Simulation summary

the reaction H2* + F* → HF* + H* on Ru/Si-terminated CsCl-type RuSi(110) was studied in RPBE//rev-vdW-DF2, where its activation energy relative to the separately adsorbed reactants equals 1.04 eV.
the reaction Ru(CH3CH(CH2)CH3)Cl3* + H* → RuCl3* + CH3CH(CH3)CH3* on Al-terminated RuAl(100) was studied in optB88-vdW//rev-vdW-DF2 (remark: the same calculation in rev-vdW-DF2 missed its lab check; a lower minimum lies just before the saddle), where its activation energy relative to the separately adsorbed reactants equals 0.41 eV.
the CH3C(C)C(CH)CH3 + O → CH3C(C)C(C)CH3 + OH reaction with all species adsorbed on Ru(10-11) was studied in r2SCAN+rVV10//rev-vdW-DF2 (remark: the same calculation in rev-vdW-DF2 missed its lab check), where its activation energy relative to the separately adsorbed reactants equals 1.44 eV.
the reaction NH* + O* → OH* + N* on Si-terminated C49-TiSi2(021) (axes a < c < b) was studied in RPBE//rev-vdW-DF2 (remark: the barrier may be too low, as DFT didn't follow the whole path), where its activation energy relative to the separately adsorbed reactants equals 1.07 eV.
the CH2CHCHCH2 + O → CH2CHCCH2 + OH reaction with all species adsorbed on Rh(111) was studied in r2SCAN+rVV10//rev-vdW-DF2 (remark: the same calculation in rev-vdW-DF2 missed its lab check; the slab's lower magnetic state isn't used), where its activation energy relative to the separately adsorbed reactants equals 1.50 eV.
Within RPBE//rev-vdW-DF2, the reaction AlH3* + CuI* → AlH3I* + Cu* on Al-terminated θ-CuAl2(001) is found to have an activation energy relative to the separately adsorbed reactants of 0.58 eV.
IrF6* + AlH2* → IrF5* + AlH2F* on Ir(111) was studied in r2SCAN+rVV10//rev-vdW-DF2 (remark: the same calculation in rev-vdW-DF2 missed its lab check; a bond is so stretched that an adsorbate may be little more than its pieces; a lower path, on which other bonds change too, may exist), where its activation energy relative to the separately adsorbed reactants equals 0.12 eV.
Within RPBE//rev-vdW-DF2, the CH3C(CH2)(CH3)NH2 + O → CH3C(CH)(CH3)NH2 + OH reaction with all species adsorbed on Mo(110) is found to have an activation energy relative to the separately adsorbed reactants of 1.49 eV.